Calculations on *RuHCl3 + *H → *RuCl3 + *H2 on Ru(0001) with harmonic transition-state theory on optB88-vdW//rev-vdW-DF2 (remark: the same calculation in rev-vdW-DF2 missed its lab check on barriers; only an estimate, as no saddle converged; further bonds break past the saddle) yield a log10 of the forward rate constant in s⁻¹ at 200 °C, per site at unit coverages of 3.5, a log10 of the forward rate constant in s⁻¹ at 300 °C, per site at unit coverages of 5.8, a log10 of the forward rate constant in s⁻¹ at 400 °C, per site at unit coverages of 7.4 and a log10 of the site-normalized backward rate constant in s⁻¹ at unit coverages, 300 °C of 11.8.
With harmonic transition-state theory on rev-vdW-DF2, we obtain for the elementary step CH3CH2CH2CH* + * → CH3CH2CH2C* + H* on θ-CuAl2(001) with Al termination (remark: this method missed its lab check on barriers; the surface itself rearranges) a 200 °C forward rate constant, log10(k/s⁻¹) of 0.5, a 300 °C forward rate constant, log10(k/s⁻¹) of 2.7, a 400 °C forward rate constant, log10(k/s⁻¹) of 4.4 and a log10 of the site-normalized backward rate constant in s⁻¹ at unit coverages, 300 °C of 5.0.
Calculations on breakdown of CCCCC already adsorbed on iridium (211) into CCC* and C2* with harmonic transition-state theory on RPBE//rev-vdW-DF2 yield a 200 °C forward rate constant, log10(k/s⁻¹) of -2.2, a 300 °C forward rate constant, log10(k/s⁻¹) of 0.4, a 400 °C forward rate constant, log10(k/s⁻¹) of 2.2 and a log10 of the site-normalized backward rate constant in s⁻¹ at unit coverages, 300 °C of -2.6.
Calculations on the reaction Mo(CO)3* → Mo(CO)2* + CO* on Mo(110) with harmonic transition-state theory on optB88-vdW//rev-vdW-DF2 (remark: the same calculation in rev-vdW-DF2 missed its lab check on barriers) yield a 200 °C forward rate constant, log10(k/s⁻¹) of 9.2, a 300 °C forward rate constant, log10(k/s⁻¹) of 9.9, a 400 °C forward rate constant, log10(k/s⁻¹) of 10.4 and a log10 of the site-normalized backward rate constant in s⁻¹ at unit coverages, 300 °C of 12.4.
Calculations on the reaction Ta(N(CH3)2)* → Ta* + N(CH3)2* on N-terminated ε-TaN(10-11) with harmonic transition-state theory on rev-vdW-DF2 (remark: this method missed its lab check on barriers) yield a 200 °C forward rate constant, log10(k/s⁻¹) of 1.0, a 300 °C forward rate constant, log10(k/s⁻¹) of 2.9, a 400 °C forward rate constant, log10(k/s⁻¹) of 4.2 and a log10 of the site-normalized backward rate constant in s⁻¹ at unit coverages, 300 °C of 7.1.
Calculations on the surface reaction POF3_ads → PF2O_ads + F_ads on single-crystal Rh(211) with harmonic transition-state theory on rev-vdW-DF2 (remark: this method missed its lab check on barriers) yield a 200 °C forward rate constant, log10(k/s⁻¹) of 10.8, a 300 °C forward rate constant, log10(k/s⁻¹) of 11.1, a 400 °C forward rate constant, log10(k/s⁻¹) of 11.4, a log10 of the site-normalized backward rate constant in s⁻¹ at unit coverages, 300 °C of 1.8 and a log10 of the reactive sticking coefficient at 300 °C of 0.0.
With harmonic transition-state theory on optB88-vdW//rev-vdW-DF2, we obtain for the reaction SiI3CH3* → CH3* + SiI3* on Si-terminated C54-TiSi2(111) (remark: the same calculation in rev-vdW-DF2 missed its lab check on barriers; only an estimate, as no saddle converged) a 200 °C forward rate constant, log10(k/s⁻¹) of 0.6, a 300 °C forward rate constant, log10(k/s⁻¹) of 2.9, a 400 °C forward rate constant, log10(k/s⁻¹) of 4.5, a log10 of the site-normalized backward rate constant in s⁻¹ at unit coverages, 300 °C of -1.0 and a log10 of the reactive sticking coefficient at 300 °C of -8.1.
With harmonic transition-state theory on rev-vdW-DF2, we obtain for the reaction AlH(CH3)2Cl* + CoCl* → AlH(CH3)Cl* + Co(CH3)Cl* on the Al/Co-terminated CoAl(110) surface (remark: this method missed its lab check on barriers; the program warned about an electronic state; a lower minimum lies just before the saddle; only an estimate, as no saddle converged; further bonds break past the saddle) a log10 of the forward rate constant in s⁻¹ at 200 °C, per site at unit coverages of 4.7, a log10 of the forward rate constant in s⁻¹ at 300 °C, per site at unit coverages of 5.8 and a log10 of the forward rate constant in s⁻¹ at 400 °C, per site at unit coverages of 6.7.
Calculations on dissociation of adsorbed WOF3 into WF3* and O* on Si-terminated t-WSi2(112) (tetragonal) with harmonic transition-state theory on RPBE//rev-vdW-DF2 (remark: a much lower path may exist) yield a 200 °C forward rate constant, log10(k/s⁻¹) of -2.8, a 300 °C forward rate constant, log10(k/s⁻¹) of -0.1 and a 400 °C forward rate constant, log10(k/s⁻¹) of 1.8.
With harmonic transition-state theory on RPBE//rev-vdW-DF2, we obtain for the elementary step CH3CCH* → CH3C* + CH* on RhAl(110) with mixed Al/Rh termination a 200 °C forward rate constant, log10(k/s⁻¹) of -7.9, a 300 °C forward rate constant, log10(k/s⁻¹) of -4.3, a 400 °C forward rate constant, log10(k/s⁻¹) of -1.7, a log10 of the site-normalized backward rate constant in s⁻¹ at unit coverages, 300 °C of 6.8 and a log10 of the reactive sticking coefficient at 300 °C of -9.5.
Calculations on the reaction CH2CN* + O* → CHCN* + OH* on W(110) with harmonic transition-state theory on optB88-vdW//rev-vdW-DF2 (remark: the same calculation in rev-vdW-DF2 missed its lab check on barriers) yield a log10 of the forward rate constant in s⁻¹ at 200 °C, per site at unit coverages of -4.1, a log10 of the forward rate constant in s⁻¹ at 300 °C, per site at unit coverages of -1.2, a log10 of the forward rate constant in s⁻¹ at 400 °C, per site at unit coverages of 0.9 and a log10 of the site-normalized backward rate constant in s⁻¹ at unit coverages, 300 °C of 8.4.
With harmonic transition-state theory on optB88-vdW//rev-vdW-DF2, we obtain for the C2H4(a) → 2 CH2(a) step on a tetragonal MoSi2(112) slab with Si termination (remark: the same calculation in rev-vdW-DF2 missed its lab check on barriers) a 200 °C forward rate constant, log10(k/s⁻¹) of -3.4, a 300 °C forward rate constant, log10(k/s⁻¹) of -0.5, a 400 °C forward rate constant, log10(k/s⁻¹) of 1.6, a log10 of the site-normalized backward rate constant in s⁻¹ at unit coverages, 300 °C of 0.4 and a log10 of the reactive sticking coefficient at 300 °C of -6.7.
With harmonic transition-state theory on RPBE//rev-vdW-DF2, we obtain for the reaction Al(CH3CH(CH2)CH3)2Br* → Al(CH3CH(CH2)CH3)Br* + CH3CH(CH2)CH3* on Al-terminated γ-TiAl(110) a 200 °C forward rate constant, log10(k/s⁻¹) of 12.6, a 300 °C forward rate constant, log10(k/s⁻¹) of 12.7, a 400 °C forward rate constant, log10(k/s⁻¹) of 12.7, a log10 of the site-normalized backward rate constant in s⁻¹ at unit coverages, 300 °C of 8.0 and a log10 of the reactive sticking coefficient at 300 °C of -5.8.